DFT results

Crystal	System	Functional	Remark	Result
acac adsorbed on Ni/Si-terminated NiSi(111)	acac: acetylacetonate	r2SCAN+rVV10//rev-vdW-DF2	the same calculation in rev-vdW-DF2 missed its lab check	formation energy relative to CH₄(g), H₂O(g) and H₂(g) 3.43 eV
interstitial O in amorphous InGaZnO4 (cooled at 3 K/ps)	at a site where it rests at charge 0 as a peroxide ion, with O bonded to Zn at 2.05 Å, In at 2.24 Å, In at 2.26 Å, and O bonded to In at 2.13 Å, In at 2.17 Å, Fermi level at the conduction band minimum, against ½O2	HSE06 (relaxed in HSE06)	a learned potential made the glass; not checked against measurements, and a related check on crystals missed; one site in one model	E_form, charge state 0 1.01 eV
oxygen vacancy in amorphous In–Zn–O (In:Zn = 1:1)	O site with 2 In + 1 Zn neighbours, averaged over 3 sites, EF = CBM, ½O₂ reference	HSE06	a learned potential made the glass; not checked against measurements; some of its traps are shallow in r2SCAN, and may ionise in a larger cell	E_form, charge state 0 2.94 eV
atomic H on O-precovered Rh(111) (11.9 O/nm²)	simulation cell of 1.01 nm² in the surface plane	r2SCAN+rVV10//rev-vdW-DF2	the same calculation in rev-vdW-DF2 missed its lab check on clean surfaces; the slab's lower magnetic state isn't used	formation energy E_f with respect to gaseous H₂ -0.25 eV; coverage-induced change in adsorption energy from the clean surface (positive if weaker) 0.39 eV
Si-terminated TiSi(210) (lattice constants b < c < a) with adsorbed CH₂CHCHC	-	RPBE//rev-vdW-DF2	the same calculation in rev-vdW-DF2 missed its lab check	formation energy ΔEf with respect to gaseous CH₄ and H₂ 5.50 eV
Mo(110) with adsorbed MoO(CH₃)	-	r2SCAN+rVV10//rev-vdW-DF2	the same calculation in rev-vdW-DF2 missed its lab check	formation energy (reference phases: Mo(s), CH₄(g), H₂O(g), H₂(g)) -0.62 eV
MoI adsorbed on Si-terminated hexagonal MoSi2(10-11)	-	optB88-vdW//rev-vdW-DF2	the same calculation in rev-vdW-DF2 missed its lab check	ΔEf (vs. Mo(s), HI(g), H₂(g)) -1.23 eV
AlH₂(N(CH₃)₃) surface species on Al-terminated RuAl(100)	-	optB88-vdW//rev-vdW-DF2	the same calculation in rev-vdW-DF2 missed its lab check	formation energy (reference phases: Al(s), CH₄(g), NH₃(g), H₂(g)) 1.19 eV